- amorphous InGaZnO4, In atom (bonded to 6 O; 3.07 Å from the defect) at interstitial H (charge -1; as a hydroxyl; nearest metals Ga at 2.5 Å, In at 2.6 Å, Zn at 2.8 Å, Zn at 2.9 Å and In at 3.1 Å): r²SCAN (remark: such values missed their lab check, which had only other elements; a learned potential made the glass; it may ionize in a larger cell; metals trap two of the electrons, and in HSE06 such forms are almost never as stable as charge +1) quadrupole coupling C_Q of ¹¹⁵In 109 MHz, field-gradient asymmetry η 0.49